DFT results

| crystal | case | theory | length of the new Zr-O bond in the product [Å] |
|---|---|---|---|
| α-cristobalite SiO2(101) surface with a single-silanol density of 4.9 nm⁻² | reaction O-H* + O-ZrCl3* → (O)2ZrCl2* + HCl (later ligand exchange; following O-H* + ZrCl4 → O-ZrCl3* + HCl; the grafted Zr is bonded to one O and one OH of the surface), 1.63 nm² surface cell | r²SCAN+rVV10 | 1.93 |